DFT results

ordered In0.5Al0.5Sb in P-4m2, tetragonal, neutral indium-site vacancy, 32-atom simulation cell
functional: LDA
calculated HOMO-LUMO energy gap ΔE_HL: 0.000 eV

NbK3Se2Te2(110) surface in Fmm2, orthorhombic, 12.1 Å thick film
functional: r2SCAN
surface energy γ: 0.20 J m-2

Ti2B3 in C2/c, monoclinic, carbon incorporated on the boron sublattice (site 3 of 3), 1 of 30 replaced
functional: r2SCAN
density of states within about 0.4 eV of the Fermi energy: 0.289 states/eV per atom

Sc8As3PSe4 in R-3m
functional: r2SCAN+D3(BJ)
remark: doubtful: it includes the strain energy of another functional's geometry
E_mix (ref. Sc2AsSe and Sc2PSe, both R-3m): 1.538 meV atom⁻¹